DFT results

With r2SCAN meta-GGA, we obtain for a vacancy of Hf in monoclinic HfO2 [P21/c] (charge -4) (remark: such values missed their lab check, which had only other elements; the frozen core may make Hf's shifts 10 to 20% too large) a Hf 4f binding energy shift relative to defect-free bulk in the initial-state approximation (single atom 3.1 Å from the defect centre) of -1.20 eV, an initial-state ΔE_B(Hf 4f), defective minus perfect crystal, for a single atom 3.3 Å from the defect centre (lower signed value of 2 site types there) of -1.04 eV, an initial-state Hf 4f core-level binding energy shift relative to the pristine crystal for an atom 3.3 Å from the defect center (higher value of 2 inequivalent site types at that distance) of -0.89 eV, an initial-state ΔE_B(Hf 4f), defective minus perfect crystal, for a single atom 3.4 Å from the defect centre (lower signed value of 2 site types there) of -1.08 eV, a Hf 4f BE(defective) − BE(pristine), initial state only, 2-atom mean for the higher-valued of 2 kinds of site at 3.4 Å from the defect centre of -0.88 eV and a Hf 4f binding energy shift relative to defect-free bulk in the initial-state approximation (single atom 3.5 Å from the defect centre) of -0.88 eV.